According to HSE06, a (101) slab of V$_8$Au in I4/mmm, tetragonal (d$_{slab}$ = 8.7 Å) (remark: doubtful: it includes the strain energy of another functional's geometry) has a surface formation energy of 2.63 J/m². At the vdW-DF3-opt1 level, the (100) surface of NaBeP in P4/nmm (11.2 Å film) shows a surface formation energy of 0.70 J/m². According to optPBE-vdW, the (101) surface of HfSb2 in I4/mcm (9.0 Å film) (remark: doubtful: it includes the strain energy of another functional's geometry) has a surface formation energy of 0.77 J/m². According to HSE06, a (110) slab of Mn$_4$FePtNi$_4$ in P4/m, tetragonal (d$_{slab}$ = 4.7 Å) (remark: doubtful: it includes the strain energy of another functional's geometry) has a surface formation energy of 1.73 J/m².